crystal  symmetry  functional  result  measured
YSn2Pb  P4/mmm  PBE  density 8.075 g cm⁻³; average nearest-neighbor distance 3.371 Å; lattice parameter a 4.828 Å; c 4.706 Å; average Y-site bond length (12 nearest neighbors) 3.386 Å  -
Sn2CO6  C2  PBE  density 4.701 g cm⁻³; average nearest-neighbor distance 1.647 Å; lattice parameter a 8.038 Å; lattice parameter b 5.112 Å; conventional unit-cell parameter β 92.64 deg; average Sn-site bond length (4 nearest neighbors) 1.978 Å  -
NbZr2TiO8  C2/m  PBEsol  density 5.244 g cm⁻³; average nearest-neighbor distance 2.019 Å; lattice parameter a 9.564 Å; lattice parameter b 6.252 Å; c 4.779 Å; conventional unit-cell parameter β 90.56 deg  -
bcc aluminum  -  PBE  density 2.650 g cm⁻³; average nearest-neighbor distance 2.801 Å; lattice parameter a 3.234 Å; closest interatomic contact involving aluminum 2.801 Å  Al (cubic, Fm-3m): density 2.7 g/cm³ (293 K)
Li6CdCl8  Fm-3m  LDA  density 2.855 g cm⁻³; average nearest-neighbor distance 2.519 Å; lattice parameter a 10.06 Å; average Cd-site bond length (6 nearest neighbors) 2.565 Å  -
In2AlAs3  P3m1  PBEsol  density 5.052 g cm⁻³; average nearest-neighbor distance 2.542 Å; lattice parameter a 4.208 Å; c 10.32 Å; average Al-site bond length (4 nearest neighbors) 2.513 Å  -
Co5Mo3  R32  PBEsol  density 10.04 g cm⁻³; average nearest-neighbor distance 2.342 Å; lattice parameter a 6.364 Å; c 8.242 Å; d_avg (Co site to first-shell neighbours) 2.620 Å  -
Mg2ZrGeO6  R3  LDA  density 4.996 g cm⁻³; average nearest-neighbor distance 1.941 Å; lattice parameter a 5.117 Å; c 13.57 Å; average Zr-site bond length (6 nearest neighbors) 2.102 Å  -